transition-state theory on r2SCAN+rVV10 gives tetrakis(tert-butoxo)hafnium adsorbed on a full inhibitor layer of butanethiol (bound by BuSH → C4H9S* + ½ H2; 5.7 per nm²) on Ru (0001), bare (1.57 nm² cell, gas at 10 Pa) (remark: not checked against measurements; with estimated vibrations) a log10 of the equilibrium fractional coverage by the intact molecule, ignoring reactions (250 °C) of -10.3. transition-state theory on rev-vdW-DF2//r2SCAN+rVV10 predicts that tricarbonyl(1,3-cyclohexadiene)ruthenium adsorbed on a full inhibitor layer of pyridine (bound by pyridine → C5H4N* + ½ H2; 4.5 per nm²), less one molecule per cell, on bare (100) face of TiN (1.78 nm² cell, gas at 10 Pa) (remark: not checked against measurements; with estimated vibrations) has a log10 of the equilibrium fractional coverage by the intact molecule, ignoring reactions (250 °C) of -11.8. transition-state theory on optB88-vdW//r2SCAN+rVV10 predicts that tris(acetylacetonato)ruthenium adsorbed on a full inhibitor layer of (dimethylamino)trimethylsilane (bound by SiMe3(NMe2) + H* → SiC3H9* + C2H7N; 2.8 per nm²), less one molecule per cell, on a-SiO₂ with an OH site density of 4.1 sites/nm² (1.45 nm² cell, gas at 10 Pa) (remark: not checked against measurements; crowded by its periodic images; one patch of a glass that a learned potential made; the slab has a lower form; with estimated vibrations) has a log10 of the equilibrium fractional coverage by the intact molecule, ignoring reactions (250 °C) of -4.9. transition-state theory on ωB97M-V//r2SCAN+rVV10 gives tetrakis(dimethylamido)hafnium adsorbed on a full inhibitor layer of (diethylamino)trimethylsilane (bound by SiMe3(NEt2) + H* → SiC3H9* + C4H11N; 2.5 per nm²) on amorphous HfO2 with 6.7 OH per nm² (1.19 nm² cell, gas at 10 Pa) (remark: not checked against measurements; one patch of a glass that a learned potential made; with estimated vibrations) a log10 of the equilibrium fractional coverage by the intact molecule, ignoring reactions (250 °C) of -6.3. transition-state theory on optB88-vdW//r2SCAN+rVV10 predicts that tris(dimethylamino)(methyl)silane adsorbed on W (110), bare (1.13 nm² cell, gas at 10 Pa) (remark: not checked against measurements) has a log10 of the equilibrium fractional coverage by the intact molecule, ignoring reactions (250 °C) of -3.4. transition-state theory on HSE06-D3(BJ)//r2SCAN+rVV10 predicts that MoCl5 adsorbed on a full inhibitor layer of butanoic acid (bound by nPrCOOH + NH2* → C4H7O2* + NH3; 4.3 per nm²) on amorphous Si₃N₄ film surface with NH₂ and NH site densities of 4.3 and 4.3 nm⁻², respectively (1.16 nm² cell, gas at 10 Pa) (remark: not checked against measurements; its electronic state is in doubt; one patch of a glass that a learned potential made; the slab has a lower form; with estimated vibrations) has a log10 of the equilibrium fractional coverage by the intact molecule, ignoring reactions (400 °C) of -8.9. transition-state theory on optB88-vdW//r2SCAN+rVV10 gives bis(ethylcyclopentadienyl)ruthenium adsorbed on a full inhibitor layer of acetic acid (bound by AcOH → C2H3O* + O* + ½ H2; 3.9 per nm²) on Mo (110), bare (1.54 nm² cell, gas at 10 Pa) (remark: not checked against measurements; with estimated vibrations) a log10 of the equilibrium fractional coverage by the intact molecule, ignoring reactions (250 °C) of -3.8. transition-state theory on r2SCAN+rVV10 gives RuO4 adsorbed on bare a-Al₂O₃ (1.11 nm² cell, gas at 10 Pa) (remark: one patch of a glass that a learned potential made) a log10 of the equilibrium fractional coverage by the intact molecule, ignoring reactions (250 °C) of 0.0. transition-state theory on optB88-vdW//r2SCAN+rVV10 predicts that tricarbonyl(trimethylenemethane)ruthenium adsorbed on a full inhibitor layer of methanethiol (bound by MeSH → CH3S* + ½ H2; 6.1 per nm²) on Cu (111), bare (1.48 nm² cell, gas at 10 Pa) (remark: not checked against measurements; with estimated vibrations) has a log10 of the equilibrium fractional coverage by the intact molecule, ignoring reactions (250 °C) of -8.0.